DFT results

random substitutional Ag0.75Cu0.25 alloy with the fcc structure | r2SCAN | ⟨q_Bader(Cu)⟩: 0.10 e | ⟨q_Bader(Ag)⟩: -0.03 e
random substitutional Cu0.917Ga0.083 alloy with the fcc structure | r2SCAN | ⟨q_Bader(Cu)⟩: -0.02 e | ⟨q_Bader(Ga)⟩: 0.25 e
random substitutional Cu0.917Al0.083 alloy with the fcc structure | r2SCAN | ⟨q_Bader(Cu)⟩: -0.15 e | ⟨q_Bader(Al)⟩: 1.67 e
random substitutional Cu0.833Ga0.167 alloy with the fcc structure | r2SCAN | ⟨q_Bader(Cu)⟩: -0.04 e | ⟨q_Bader(Ga)⟩: 0.20 e